Simulation summary

At the r2SCAN+rVV10 level, bilayer GaS (remark: this method failed a lab check: work of separation) shows a work of adhesion (W_ad) of 0.24 J/m2.

At the r2SCAN+rVV10 with HSE06 band edges level, the OsP2(010) (Pnnm)/SrO2(001) (I4/mmm) interface shows a valence band offset ΔE_v (positive if lower in SrO2) of -0.26 eV and a conduction band offset ΔE_c (positive if lower in SrO2) of -3.58 eV.

At the r2SCAN+rVV10 level, MoO2(10-1) (P21/c)/ZnS(110) (F-43m) shows a d_min (film–substrate) of 2.39 angstrom and an interfacial dipole of -0.01 eV.

At the r2SCAN+rVV10 with HSE06 band edges level, ZrNi3(10-11) (P63/mmc)/CaMoO4(101) (I41/a) (remark: this method failed a lab check: a barrier's change between two metals on one substrate) shows an n-SBH of 0.46 eV and a p-SBH of 4.36 eV.

According to a dielectric-dependent hybrid+SOC, the LaAlxSc1−xO3 (x = 0.5)/NaTaxNb1−xO3 (x = 0.5) heterojunction (substrate: NaTa0.5Nb0.5O3(001)) (remark: this method failed a lab check: barrier for electrons) has a conduction band offset ΔE_c (positive if lower in LaAl0.5Sc0.5O3) of -2.675 eV.

At the r2SCAN+rVV10 level, CuNbO3(110) (C2/m)/BaS(100) (Fm-3m) shows an ideal work of separation (W_sep) of 1.17 J/m2, a d_min (film–substrate) of 2.61 angstrom and an interfacial dipole of 2.18 eV.

At the r2SCAN+rVV10 level, Os(0001) in contact with β-gallia-structured Al2O3(100) shows an interface spacing of 2.38 angstrom.

At the r2SCAN with hybrid band edges level, an a-Ga0.9Al0.1O1.09N0.27/GaN stack (remark: a learned potential made the glass; this method failed a lab check: barrier for electrons) shows a conduction-edge offset (Ga0.9Al0.1O1.09N0.27 relative to GaN) of 0.285 eV.